First-principles data

tetragonal Pt₂ThGe₂ (space group I4/mmm, tetragonal) by r²SCAN → net magnetic moment 0.0 μB/atom
hexagonal Au₃CsTe₂ (space group P6₃/mmc, hexagonal) by r²SCAN → net magnetic moment 0.0 μB/atom
cubic manganese(II) chromite (MnCr₂O₄) (space group Fd-3m, cubic) by r2SCAN+U → net magnetic moment 0.1 μB/atom; vs expt.: saturation moment per atom = 0.176 μB
rhombohedral BaCsBr₃ (space group R-3, rhombohedral) by HSEsol → net magnetic moment 0.0 μB/atom